{"compound": "SrO4", "space_group": "No. 10", "method": "DFT (PBEsol)", "volume [Å3/atom]": 14.6}
{"compound": "MgTlO6Cl", "space_group": "No. 149", "method": "r2SCAN meta-GGA", "remark": "doubtful: two programs disagree under PBEsol", "volume [Å3/atom]": 10.9}